[r²SCAN] AlBr10Na3Zr [R3m, #160]: density = 3.10 g/cm3, energy relative to the most stable decomposition products = 26 meV per atom, cohesive energy Ec = 3.32 eV atom⁻¹
[PBE] Cr3NPt [Pm-3m, #221]: density = 10.42 g/cm3, energy relative to the most stable decomposition products = -15 meV per atom, cohesive energy Ec = 5.02 eV atom⁻¹, density of states at the Fermi energy = 0.83 per eV per atom
[r2SCAN+U] Cr2Na2O6Tc [Cm, #8]: density = 4.51 g/cm3, energy relative to the most stable decomposition products = 16 meV per atom
[r²SCAN] CoNiSe2 [P-3m1, #164]: density = 6.89 g/cm3, energy relative to the most stable decomposition products = 65 meV per atom, cohesive energy Ec = 3.87 eV atom⁻¹
[r2SCAN+U] MnF2 [P42/nmc]: density = 4.39 g/cm3, energy relative to the most stable decomposition products = 25 meV per atom [observed: MnF2 (P42/mnm): density = 3.98 g/cm³ (given as specific gravity)]
[r²SCAN] AuIn2 [Fmm2, #42]: density = 9.35 g/cm3, cohesive energy Ec = 2.92 eV atom⁻¹, density of states at the Fermi energy = 0.274 per eV per atom [observed: AuIn2 (Fm-3m): density = 10.3 g/cm³]
[r²SCAN] Ga2SrTe4 [I422, #97]: density = 5.22 g/cm3, energy relative to the most stable decomposition products = 12 meV per atom, cohesive energy Ec = 3.24 eV atom⁻¹
[r²SCAN] BaS5Th [Pmmm, #47]: density = 5.02 g/cm3, cohesive energy Ec = 4.86 eV atom⁻¹, density of states at the Fermi energy = 0.091 per eV per atom
[r²SCAN] F3MnNa [R3, #146]: density = 3.41 g/cm3, cohesive energy Ec = 4.31 eV atom⁻¹ [observed: F3MnNa (Pnma): density = 3.492 g/cm³ (X-ray density)]
[r2SCAN+rVV10] Cu2F6Rb [I4_1/amd, #141]: density = 4.24 g/cm3, energy relative to the most stable decomposition products = -18 meV per atom, cohesive energy Ec = 3.74 eV atom⁻¹, density of states at the Fermi energy = 0.14 per eV per atom
[PBE] PaPtSi [P-6m2, #187]: density = 12.83 g/cm3, energy relative to the most stable decomposition products = -118 meV per atom, cohesive energy Ec = 6.68 eV atom⁻¹, density of states at the Fermi energy = 0.98 per eV per atom
[r²SCAN] SrFeN [Cmcm]: density = 4.31 g/cm3, cohesive energy Ec = 4.24 eV atom⁻¹